formula & symmetry & system & method & remark & result \\
\hline
FrGaP & Immm & neutral Fr vacancy, 30-atom cell, from the pure elements & HSE06 & doubtful: it includes the strain energy of another functional's geometry & defect formation energy 1.6 eV \\
TaNbSn & I4mm, #107 & neutral tantalum vacancy defect, 27-atom cell, from the pure elements & SevenNet-l3i5 (machine-learned potential) & - & defect formation energy 0.8 eV \\
LaInZnTe3 & P21/m & - & HSE06 & - & energy of formation -1.0 eV per atom \\
Hf2Zr2Co2In5 & P2/m, #10 & neutral indium antisite on the hafnium site, 33-atom cell & HISS & - & density of states within about 0.4 eV of the Fermi level 0.318 states/eV per atom \\
Cu2SnCl6 & - & neutral copper vacancy defect in a sheet, 36-atom cell & HSE06 & doubtful & electron affinity 6.5 eV \\
ordered Hf0.6Ti0.4SSe & Cm, #8 & - & PET-MAD-S 1.6 (machine-learned potential) & doubtful: it includes the strain energy of another functional's geometry & energy of formation -1.6 eV per atom \\
SrTl3 & Pm-3m & - & HSE06 & - & density of states within about 0.2 eV of the Fermi level 0.546 states/eV per atom; mean Fermi velocity 9.541 10⁵ m/s \\
Ir8Cu(110) surface & I4/mmm, #139 & 5.7 Å film & PBEsol+DMFT & - & largest lasting moment of a d shell in the paramagnet 0.008 μB; largest instantaneous moment of a d shell 0.388 μB; mass enhancement of the quasiparticles 1.000 \\
FeCo2Ni4 & R3m & (11-20) surface, 4.9 Å film & PBEsol & - & net moment 1.3 μB per atom \\
Ti2Pt(100) surface & I4/mmm, #139 & 11.0 Å film & vdW-DF-cx & - & calculated band gap 0.0 eV \\
V5Mn6Si & Cmmm, #65 & - & PBEsol & - & longitudinal speed of sound in a polycrystal 7.562 km/s; transverse speed of sound in a polycrystal 4.110 km/s; elastic Debye temperature 608.8 K \\
Sr2FeAlO6 & P4/mmm, #123 & zinc-on-aluminum substitution, 1 in 4 & r2SCAN & doubtful & density of states within about 0.4 eV of the Fermi level 0.314 states/eV per atom; spin polarisation near the Fermi level -48.76 %; net spin moment of the cell 17.03 μB \\
W2C & P-31m, #162 & scandium-on-tungsten substitution, 1 in 18 & r2SCAN & - & substitution energy -1.8 eV \\
MnCu4In & P63mc, #186 & - & r2SCAN & - & net moment 0.7 μB per atom \\
Ga2Al5Sb7 & R3m & neutral Sb vacancy (site 7 of 7), 42-atom cell & r2SCAN & - & calculated gap between filled and empty levels 0.000 eV \\
Ge3C2(110) surface & Imm2, #44 & 11.4 Å film & PBEsol & - & surface energy 1.7 J/m² \\
AlBN2 & P3m1 & - & GW (G₀W₀@PBEsol) & - & calculated band gap 5.6 eV \\
Y3Au2Zn & P4/mmm & (110) surface, 12.6 Å film & r²SCAN+SOC & - & density of states within about 0.2 eV of the Fermi level 0.701 states/eV per atom \\
ordered Hf0.25Zr0.25Ti0.5N & P4mm, #99 & - & r²SCAN+rVV10 & - & density of states within about 0.2 eV of the Fermi level 0.385 states/eV per atom \\
Sc2AsSb & P4/mmm & - & HSE06 & - & volume 23 Å³ per atom \\
Pd2Zn5 & P4/mbm & (100) surface, 8.7 Å film & HSE06 & - & work function 4.4 eV \\
Zr3SSe4Te & P3m1, #156 & - & HISS & doubtful: the average over energy may be far from the value at the Fermi level itself, and can even change the other way & density of states within about 0.4 eV of the Fermi level 0.083 states/eV per atom \\
Sc2ZrCo3 & P4/mmm, #123 & - & MACE-MPA-0 (machine-learned potential) & - & volume 16 Å³ per atom \\
Ir6Zn5Ge(010) surface & Cmmm, #65 & 6.4 Å film & r2SCAN & - & surface energy 2.0 J/m² \\
Cs2HfBr2Cl3I & Fmm2, #42 & - & vdW-DF-cx & - & calculated band gap 2.6 eV \\
Nb4AlGeC2 & P-6m2, #187 & bismuth-on-germanium substitution, 25% Bi & optB86b-vdW & - & density of states within about 0.4 eV of the Fermi level 0.447 states/eV per atom \\
La2PtAu3Al4 & P-4m2 & neutral La vacancy, 30-atom cell, from the pure elements & PET-OMAD-S (machine-learned potential) & - & defect formation energy 3.6 eV \\
Sc2PBi & P63/mmc, #194 & arsenic-on-bismuth substitution, 1 in 8 & r²SCAN+rVV10 & - & density of states within about 0.4 eV of the Fermi level 0.379 states/eV per atom \\
NbMo3S2Se6 & P3m1, #156 & neutral molybdenum vacancy defect (site 3 of 3), 36-atom cell, from the pure elements & r²SCAN+rVV10 & - & defect formation energy 5.8 eV \\
BiInSe3(100) surface & Pnma, #62 & 4.9 Å film & PET-MAD-S 1.6 (machine-learned potential) & - & surface energy 0.2 J/m² \\
Ag2TeS & Cmc21 & (100) surface, 6.7 Å film & r2SCAN & - & electron affinity 4.0 eV \\
MgIn2Ga & I-4m2, #119 & - & PBEsol & - & lowest optical phonon at the zone centre (negative if imaginary) 77.76 cm⁻¹ \\